Simulation summary

Q: What does HSE06 give for BeGeAs2 (space group I-42d)?
A: The calculated minimum direct energy gap is 1.71 eV.

Task: estimate the HSE06 result for CuAl2Se3I (space group Cm).
Answer: calculated minimum direct energy gap 2.42 eV, ρ_calc 4.44 g/cm3 and formation energy with respect to competing phases 41 meV atom⁻¹

Q: What does HSE06 give for rhombohedral Y6WO12 (space group R-3)?
A: The calculated minimum direct energy gap is 4.77 eV, the ρ_calc is 5.92 g/cm3 and the formation energy with respect to competing phases is -14 meV atom⁻¹.
When Y6WO12 (Fm-3m) is measured, the density is 6000 kg/m³.

Task: estimate the HSE06 result for orthorhombic BiInTe (space group Pnma).
Answer: calculated minimum direct energy gap 1.07 eV, ρ_calc 6.94 g/cm3 and formation energy with respect to competing phases -3 meV atom⁻¹

Task: estimate the HSE06 result for tetragonal Sr8Bi4H2O (space group I4/mmm).
Answer: calculated minimum direct energy gap 1.54 eV

Q: What does HSE06+D3 give for monoclinic P4O8 (space group C2/c)?
A: The calculated minimum direct energy gap is 5.74 eV, the ρ_calc is 2.59 g/cm3 and the formation energy with respect to competing phases is 64 meV atom⁻¹.
Experiment gives P4O8 (phase not stated) a density of 2.54 g/cm³ (294 K, orthorhombic).

Task: estimate the HSE06 result for K2SiN2 (space group Ibam).
Answer: calculated minimum direct energy gap 3.53 eV

Task: estimate the HSE06 result for orthorhombic Ga5Sb3S3 (space group Pmm2).
Answer: calculated minimum direct energy gap 0.66 eV